- bare CoSi2(111), ending in a Si-Co-Si trilayer, C atom (in C2H6ClSi; bonded to 3 H and Si; one of 2 alike) of reacted SiMe2Cl2 (split into C2H6ClSi (on Co) and Cl (on Co and Si)), coverage 0.91 per nm²: r2SCAN+rVV10 (remark: other products may be lower) C-H bond distance 1.09 Å, C-Si bond distance 1.88 Å, perpendicular height above the outermost heavy atom of the adsorbate-free substrate 2.8 Å
- InGaZnO$_{4}$ in the amorphous phase, In atom (neighbours O at 2.07, 2.12, 2.19, 2.23 and 2.35 Å; H at 1.91 Å; nearest metal Zn at 2.96 Å; 1.91 Å from the defect) at interstitial H (charge 0; as H on metal; nearest metals Zn at 1.7 Å, In at 1.9 Å, Ga at 2.8 Å, Zn at 2.8 Å and In at 2.9 Å): LAK on r2SCAN geometries (remark: a learned potential made the glass; the structure isn't a minimum in HSE06; the isotropic part lacks core polarization; this form is never the stable one in HSE06) ¹¹⁵In hyperfine tensor average (A$_{xx}$ + A$_{yy}$ + A$_{zz}$)/3 -62.0 MHz, principal value of A(¹¹⁵In) with the smallest magnitude -21.0 MHz, ¹¹⁵In A-tensor principal value (middle by absolute value) -78.0 MHz, ¹¹⁵In hyperfine interaction along the principal axis of strongest coupling -86.0 MHz
- Ga$_{2}$O$_{3}$ in the amorphous phase, Ga atom (bonded to 4 O at 1.82 to 1.88 Å) (the 3rd highest in coupling of 3 such), undefected host, quenched structure no. 4: r2SCAN meta-GGA (remark: such values missed their lab check; a learned potential made the glass) C_Q(⁷¹Ga) -14.7 MHz, EFG tensor asymmetry 0.22
- clean Mo(110) surface, reaction [C3H5O]* + MoCl5 → Cl* + [C3H5O]MoCl4* at a full inhibitor layer of acetone (bound by acetone → C3H5O* + ½ H2; 4.6 per nm²), 10 Pa gas pressure, 1.54 nm² cell: transition-state theory on r2SCAN+rVV10 (remark: not checked against measurements; each molecule is taken to wait as the bound ion; from a constrained structure, not a true saddle; the adsorbed precursor is ionized, so this holds only at about one per cell; the product can fall back, so it assumes a further step that takes 1 s; the top may be a constrained point on the way into the layer; with estimated vibrations) log10 of the net turnover frequency in s⁻¹ at 250 °C, neglecting competing reactions 0.9, log10 of the net turnover frequency in s⁻¹ at 400 °C, neglecting competing reactions 0.2, log10 of the net turnover frequency in s⁻¹ at 550 °C, neglecting competing reactions -2.0
- SiClI on the Si-terminated (111) surface of NiSi$_{2}$: rev-vdW-DF2 (remark: this method missed its lab check; some starts fell apart, so it may be short-lived) energy of formation from HCl(g), SiH$_{4}$(g), HI(g) and H$_{2}$(g) -2.05 eV
- clean Ru(0001) surface, reaction HfCl4 → HfCl3* + Cl* at a full inhibitor layer of butylphosphonic acid (bound by BuPO3H2 → PC4H10O3* + ½ H2; 5.7 per nm²), less one molecule per cell,, slab cell with a surface area of 1.57 nm²: r2SCAN+rVV10 (remark: not checked against measurements; the inhibitors move aside, over an unknown barrier; the reference layer relaxed to a lower form) ΔE$_{r}$ for forming the adsorbed products from the non-interacting reactants -1.19 eV
- vacancy of S in free-standing monolayer PdS2 (pentagonal): r2SCAN+rVV10 (remark: such values missed their lab check) (−/2−) double acceptor level above the valence band 2.15 eV, (−/2−) double acceptor level below the conduction band -0.72 eV, (-1/-2) charge transition level relative to the vacuum level -3.60 eV
- non-crystalline In–Ga–Zn oxide with [In]:[Ga]:[Zn] = 2:3:1, Ga atom (bonded to 5 O; 3.49 Å from the defect) at an O vacancy (charge 0; the missing O was bonded to 1 In and 2 Ga; nearest metals In at 1.4 Å, Ga at 2.0 Å, Ga at 2.5 Å, Zn at 3.5 Å and Ga at 3.5 Å): HSE06 on r2SCAN geometries (remark: such values missed their lab check; a learned potential made the glass) C_Q(⁷¹Ga) -21.5 MHz
- bare TiN(100) slab, reaction Zr(NMe2)4 → C8H23N4Zr* + H* (by C-H scission, on the surface's metal atoms; Zr(NMe2)4 = tetrakis(dimethylamido)zirconium) at a full inhibitor layer of acetic acid (bound by AcOH → C2H3O2* + ½ H2; 5.6 per nm²), slab cell with a surface area of 1.78 nm²: r2SCAN+rVV10 (remark: not checked against measurements; from a constrained structure, not a true saddle; its electronic state is in doubt) energy barrier with respect to the adsorbed state 3.06 eV
- gaseous Mo(CO)4(N2)⁻, doublet, anion of: tetracarbonyl(dinitrogen)molybdenum: ωB97X-D3(BJ) θ$_{max}$(C–Mo–N) 172 deg
- interstitial C inside the layer in free-standing monolayer 2H-WSe2: HSE06 hybrid DFT (remark: the same atoms are lower as another defect; such values missed their lab check) (+/0) donor level above the valence band -0.08 eV, (+/0) donor level below the conduction band 2.16 eV, (+1/0) charge transition level relative to the vacuum level -5.56 eV
- Si(100)-(2×1):Br with one Br on each dimer atom, etch step (*Si)2(*SiBr)SiBr + Br2(g) → (*Si)(*SiBr)SiBr2 + *SiBr (Br2 breaking the Si-Si back bond), A = 1.18 nm² per surface cell: r2SCAN+rVV10 length of the new Si-Br bond in the product (shorter of two) 2.27 Å, length of the new Si-Br bond in the product (longer of two) 2.29 Å
- a-In-Ga-O (In:Ga = 2:1) containing an H_i defect, model 6 (180 atoms/cell): DD-PBE0 + transition-state theory with r2SCAN prefactors (remark: a learned potential made the glass; the activation energy is too high, to judge by measurements) log10 D (cm²/s) at 100 °C, q = +1 -20.4, log10 D (cm²/s) at 200 °C, q = +1 -16.3, log10 D (cm²/s) at 300 °C, q = +1 -13.7, log10 D (cm²/s) at 400 °C, q = +1 -11.8
- SiO$_{2}$/Si(111) stack, Si atom (bonded to 1 O at 1.67 Å and 3 Si at 2.32 to 2.38 Å; 5.4 Å from the defect's centre; 0.8 Å into the Si from the interface) at interstitial H (charge +1; 1.2 Å into the amorphous SiO2 from the interface) in a stack: r2SCAN ΔSCF on HSE06 geometries (remark: atoms' shifts narrowly missed their lab check; one small model of the interface; a lower structure may be missing; the frozen core made Si's shifts 12% too large in test molecules) Si 2p core-level shift relative to the mean binding energy inside defect-free Si 1.31 eV
- H transfer from H$_{2}$O* to iPr-amd* to form HiPr-amd* and OH* on Cu(111), HiPr-amd: N,N'-diisopropylacetamidine, iPr-amd: N,N'-diisopropylacetamidinate: RPBE//rev-vdW-DF2 transition-state energy relative to the separately adsorbed reactants 0.40 eV
- V_O defect in the interface region of a-ZrO$_{2}$ on a-Al$_{2}$O$_{3}$, distance to interface 2 = 4.2 Å, in a-Al$_{2}$O$_{3}$, Al coordination number 3: HSE06 hybrid DFT (remark: one site in one model) net spin moment of the cell at charge +1 1 μ_B, shortest distance between Al atoms on opposite sides of the vacancy, charge state +1 2.91 Å, maximum on-site spin moment from Hirshfeld partitioning, on Al, charge state +1 0.28 μ_B
- gaseous GaOI, name: iodooxogallium: PBE0-D3(BJ)//ωB97X-D3(BJ) (remark: not checked against measurements; probably a little low, as the bonds to iodine come out too short) electron affinity (vertical) 0.92 eV, E(neutral) − E(anion) at the anion's equilibrium geometry 2.90 eV
- EtCpH adsorbed on Al/Co-terminated CoAl(110), EtCpH: 1-ethylcyclopentadiene: detailed balance with unit sticking on r2SCAN+rVV10//rev-vdW-DF2 (remark: the same calculation in rev-vdW-DF2 missed its lab check on binding energies; the slab's lower magnetic state isn't used) common logarithm of the desorption rate coefficient k$_{des}$ in s⁻¹ at 200 °C -6.0, common logarithm of the desorption rate coefficient k$_{des}$ in s⁻¹ at 300 °C -1.6, common logarithm of the desorption rate coefficient k$_{des}$ in s⁻¹ at 400 °C 1.4
- amorphous SiC:H with a hydrogen content of 42 at.% (simulation cell Si$_{40}$C$_{44}$H$_{60}$), reaction Si-H + NH3 → Si-NH2 + H2 of one molecule with one Si-H bond, cleavage of one 1.5 Å bond chosen for a low-lying product, between an attacked Si bonded to 1 H and 3 C and a leaving H bonded to 1 Si: rev-vdW-DF2 on r2SCAN+rVV10 geometries (remark: barely checked against measurements; the glass is a bond-switching model; other bonds change too; probably about 0.2 eV too low, to judge by coupled cluster on molecules) E$_{TS}$ (vs. free gas + empty glass) 1.81 eV
- t-HfO$_{2}$ (001) slab in vacuum (P42/nmc, 6 cation layers), indexing cell 3.6 × 3.6 × 5.2 Å, biaxial strain: +1.5%, adsorbates: none: one-shot HSE06 on r2SCAN+rVV10 orbitals and geometries (remark: not checked against measurements; it may have no barrier to the lower form; only metastable) γ$_{surf}$ (mean of both faces, relative to the equally strained crystal) 1.19 J/m^2, energy above the unstrained bulk P21/c phase 508.3 meV per cation
- non-crystalline In-Zn oxide of metal composition In:Zn = 1:2, O atom (bonded to 1 In and 3 Zn at 1.88 to 2.09 Å), undefected host, quenched structure no. 2: r2SCAN meta-GGA (remark: such values missed their lab check; a learned potential made the glass) ¹⁷O NMR quadrupolar coupling parameter C_Q 2.32 MHz, EFG tensor asymmetry 0.37
- amorphous In-Ga-Zn oxide (In:Ga:Zn = 4:1:1), In atom (bonded to 6 O; 3.15 Å from the defect) at interstitial H (charge +1; as a hydroxyl; nearest metals In at 2.5 Å, In at 2.6 Å, In at 2.8 Å, Ga at 3.1 Å and In at 3.1 Å): r2SCAN meta-GGA (remark: not checked against measurements; a learned potential made the glass; without the cell's charged background, about 0.2 eV higher per unit of positive charge; with the core hole its sign may differ) initial-state In 1s binding energy relative to the average for indium in the defect-free film 0.31 eV, In 1s binding energy shift in the initial-state approximation, relative to the same atom without the defect 0.12 eV
- non-crystalline In–Ga–Zn oxide with [In]:[Ga]:[Zn] = 1:4:1, Ga atom (bonded to 4 O at 1.84 to 1.89 Å) (the lower in coupling of 2 such), undefected host, quenched structure no. 2: r2SCAN meta-GGA (remark: such values missed their lab check; a learned potential made the glass) C_Q(⁷¹Ga) -17.6 MHz, EFG tensor asymmetry 0.84
- F-substituted α-quartz SiO$_{2}$(0001) (7.0 O nm⁻² removed from the clean siloxane surface, 2 F added per O removed), reaction O(surface) + 2 HF(g) → 2 F(surface) + H2O(g), A = 1.44 nm² per surface cell: r2SCAN+rVV10 (remark: not checked against measurements; a rebuilt layer, which a real surface needn't reach) mean energy of reaction for building up this coverage from zero -1.41 eV, mean reaction energy between 4.9 nm⁻² and this coverage -0.82 eV
- HfN [Fm$\bar{3}$m], vacancy-mediated migration of molybdenum, on the Hf sublattice, in a pair with one Hf vacancy: RPBE on r2SCAN geometries (remark: the same calculation in r2SCAN missed its lab check) E$_{a}$ for diffusion at constant c$_{v}$ 3.73 eV
- an isolated pair of neutral P and Pt atoms, lowest electronic state found, relative to the separate atoms: scalar-relativistic r2SCAN (remark: not checked against measurements; lacks spin-orbit coupling, which matters here) E$_{int}$ at R = 1.6 Å 1.418 eV, E$_{int}$ at R = 1.8 Å -3.171 eV, E$_{int}$ at R = 2 Å -4.264 eV
- dissociation of SiI$_{3}$N(C(CH$_{3}$)(NCH$_{3}$))(CH$_{3}$)* into Me-amd* and SiI$_{3}$* on Ni/Si-terminated NiSi(111), Me-amd: N,N'-dimethylacetamidinate: rev-vdW-DF2 (remark: this method missed its lab check; a lower, chelated state may have been missed; a lower path, on which other bonds change too, may exist; only an estimate, as no saddle converged) E$_{a}$ from the adsorbed reactant 0.72 eV
- AlRu [Pm$\bar{3}$m], freestanding 0.63-nm-thick (110)-oriented thin film, 3 layers of atoms, upper face decorated with ordered hydrogen adatoms at an areal density of 7.9 nm⁻²: r2SCAN meta-GGA (remark: magnetic here, unlike the bulk, perhaps spuriously; functionals differ widely on its moments) largest atomic moment, m$_{max}$ 0.36 μ_B, algebraically smallest magnetic moment on any atom (largest moment defined as positive) -0.01 μ_B, net total of the atom-resolved magnetic moments (7-atom cell) 0.48 μ_B
- the gas-phase dissociative electron attachment e⁻ + Co(CO)(NO)(CNMe) → Co(NO)(CNMe)⁻ + CO, CNMe: methyl isocyanide: r2SCAN-D4//ωB97X-D3(BJ) (remark: not checked against measurements) 0 K thermochemical limit for the reaction 0.83 eV
- Ti substituting for Al at the Σ3 (112)[1$\bar{1}$0] symmetric tilt grain boundary in RhAl with the CsCl structure, 0.87 nm² per solute atom: DFT (PBEsol) (remark: not checked against measurements) Rice-Wang change in cleavage work per impurity atom (negative when embrittling), impurity at its minimum-energy site on either cleaved surface -0.20 eV
- reaction CH$_{2}$OH* → CH$_{2}$* + OH* on Al-terminated γ-TiAl(110): RPBE//rev-vdW-DF2 E$_{a}$ from the adsorbed reactant 0.64 eV
- tetragonal YC$_{2}$ [I4/mmm]: RPBE (remark: not checked against measurements) ρ₀λ product along a (constant mean free path approximation) 12.7 ×10⁻¹⁶ Ω m², (ρ₀λ)_c, constant mean free path 8.26 ×10⁻¹⁶ Ω m², ρλ averaged over directions at constant λ 10.8 ×10⁻¹⁶ Ω m²